Computed values

antipolar Pbca phase of HfO2 with Mg and Mo substituted on 3.12% and 3.12% of the cation sites, respectively, zero stress, one Hf30MgMoO64 special quasirandom structure (SQS)
functional: r2SCAN+rVV10
crystal volume per cation-sublattice site: 32.73 Å3

AlN in the wurtzite structure with 12.5% Mg and 12.5% Zr cation substitution in the form of all-dopant cation columns along the c direction, Al36Mg6Zr6N48 cell at zero stress, uniform ferroelectric switching through the h-BN-like structure
functional: r2SCAN+rVV10
volume per cation site at the transition state: 21.20 Å3
(c/a)_TS: 1.281
calculated band gap (at the transition state): 2.3 eV

zinc blende GaN with Li on 8.33% of the cation sites and Ti on 16.7% of the cation sites, stress-free, one quasi-random Ga36Ti8Li4N48 cell
functional: r2SCAN+rVV10
crystal volume per cation-sublattice site: 22.96 Å3

wurtzite AlN with 16.7% Mg and 16.7% Hf on the cation sublattice, film orientation (0001), -3% biaxial strain, single quasi-random Al32Mg8Hf8N48 supercell, lowest unconstrained path located for switching 48 formula units
functional: r2SCAN+rVV10
volume per cation site at the transition state: 22.24 Å3
(c/a)_TS: 1.661
calculated band gap (at the transition state): 2.6 eV

Al,Cl-codoped polar orthorhombic ZrO2 (Pca2₁) with Al on 3.12% of cation sites and Cl on 1.56% of anion sites, cell relaxed to zero stress, single Zr31AlO63Cl SQS, lowest-energy polarization inversion path found with no imposed uniformity, 32 f.u.
functional: r2SCAN+rVV10
volume per cation site at the transition state: 34.27 Å3
calculated band gap (at the transition state): 4.5 eV

Nd:ZrO2 in the antipolar Pbca phase, 6.25 cation% Nd, with compensating V_O on 1.56% of O sites, in-plane cell vectors of the polar phase's (001) plane scaled by 0% biaxial strain, own orientation of lowest energy, one special quasi-random Zr30Nd2O63 cell
functional: r2SCAN+rVV10
crystal volume per cation-sublattice site: 34.37 Å3
σin-plane, mean (+ tensile, − compressive): 1.6 GPa

antipolar Pbca phase of HfO2 with Al and Ta substituted on 6.25% and 6.25% of the cation sites, respectively, in-plane cell vectors of the polar phase's (001) plane scaled by -2% biaxial strain, own orientation of lowest energy, one special quasi-random Hf28Al2Ta2O64 cell
functional: r2SCAN+rVV10
crystal volume per cation-sublattice site: 32.47 Å3
σin-plane, mean (+ tensile, − compressive): 1.4 GPa

o-Hf0.5Zr0.5O2 (Pca2₁, polar) with 3.12% of O sites vacant and uncompensated, biaxially strained (0%) (111) film, single Hf16Zr16O62 SQS, coherent polarization reversal through the tetragonal structure
functional: r2SCAN+rVV10
volume per cation site at the transition state: 33.41 Å3
calculated band gap (at the transition state): 1.4 eV

antipolar Pbca phase of ZrO2 with Sc and V substituted on 6.25% and 6.25% of the cation sites, respectively, zero stress, one Zr28Sc2V2O64 special quasirandom structure (SQS)
functional: r2SCAN+rVV10
crystal volume per cation-sublattice site: 33.10 Å3

tetragonal (P42/nmc) ZrO2 with V on 3.12% of the cation sites and N on 1.56% of the anion sites, stress-free, one quasi-random Zr31VO63N cell
functional: r2SCAN+rVV10
crystal volume per cation-sublattice site: 33.53 Å3

Er:ZrO2 in the antipolar Pbca phase, 6.25 cation% Er, with compensating V_O on 1.56% of O sites, in-plane cell vectors of the polar phase's (001) plane scaled by +2% biaxial strain, own orientation of lowest energy, one special quasi-random Zr30Er2O63 cell
functional: r2SCAN+rVV10
crystal volume per cation-sublattice site: 34.64 Å3
σin-plane, mean (+ tensile, − compressive): 6.5 GPa

polar Pca2₁ Hf0.5Zr0.5O2 containing Ba on 3.12% of cation sites together with compensating O-site vacancies on 1.56% of O sites, film orientation (001), +1% biaxial strain, single quasi-random Zr16Hf15BaO63 supercell, lowest unconstrained path located for switching 32 formula units
functional: r2SCAN+rVV10
volume per cation site at the transition state: 34.34 Å3
calculated band gap (at the transition state): 4.4 eV

wurtzite Al0.75Sc0.25N with 8.33% Zn and 8.33% Ti on the cation sublattice, cell relaxed to zero stress, single Al28Sc12Ti4Zn4N48 SQS, lowest-energy polarization inversion path found with no imposed uniformity, 48 f.u.
functional: r2SCAN+rVV10
volume per cation site at the transition state: 23.17 Å3
(c/a)_TS: 1.515
calculated band gap (at the transition state): 1.9 eV

wurtzite-structure Al0.67Sc0.33N with 16.7% of its cation sites occupied by Y, (0001) layer under equibiaxial strain of +1%, one Al24Sc16Y8N48 special quasi-random cell, domain-wall-free polarity inversion through the h-BN-like layered structure
functional: r2SCAN+rVV10
volume per cation site at the transition state: 23.53 Å3
(c/a)_TS: 1.337
calculated band gap (at the transition state): 1.3 eV

vacancy-compensated, anion-doped Pca2₁ HfO2 with N on 3.12% of anion sites and 1.56% of O sites empty, epitaxial (001) film, in-plane biaxial strain of 0%, Hf32O61N2 supercell
functional: r2SCAN+rVV10
crystal volume per cation-sublattice site: 33.21 Å3
d_polar, anion average, referenced to fluorite sites: 0.274 Å
σin-plane, mean (+ tensile, − compressive): 0.0 GPa

Ce-doped layered hexagonal ZnO with charge-compensating cation vacancies (Ce on 2.08%, vacancies on 2.08% of cation sites), layers held flat, zero stress, one Zn46CeO48 special quasirandom structure (SQS)
functional: r2SCAN+rVV10
crystal volume per cation-sublattice site: 22.43 Å3
axial ratio: 1.307

antipolar Pbca phase of Hf0.5Zr0.5O2 with Al and Ta substituted on 6.25% and 6.25% of the cation sites, respectively, in-plane cell vectors of the polar phase's (001) plane scaled by -2% biaxial strain, own orientation of lowest energy, one special quasi-random Hf14Zr14Al2Ta2O64 cell
functional: r2SCAN+rVV10
crystal volume per cation-sublattice site: 32.82 Å3
σin-plane, mean (+ tensile, − compressive): 1.4 GPa

polar Pca2₁ HfO2 containing Al on 12.5% of cation sites together with compensating O-site vacancies on 3.12% of O sites, (001) film with εxx = εyy = 0% in the film plane, one Hf28Al4O62 SQS supercell, homogeneous reversal, former spacer layers carrying the polarization afterwards and former polar layers acting as spacers
functional: r2SCAN+rVV10
remark: a more distorted form of the stress-free polar phase is lower
volume per cation site at the transition state: 32.88 Å3
calculated band gap (at the transition state): 4.4 eV

rocksalt-structured AlN with 12.5% of its cation sites taken by Li and 25% by Si, zero stress, one Al30Si12Li6N48 special quasirandom structure (SQS)
functional: r2SCAN+rVV10
crystal volume per cation-sublattice site: 16.04 Å3

polar Pca2₁ Hf0.5Zr0.5O2 containing Be on 3.12% of cation sites together with compensating O-site vacancies on 1.56% of O sites, ε = +2% (biaxial), (001) film, Zr16Hf15BeO63 SQS supercell, uniform P reversal, oxygen moving across the cation planes via a Pbcm structure
functional: r2SCAN+rVV10
volume per cation site at the transition state: 33.44 Å3
calculated band gap (at the transition state): 3.7 eV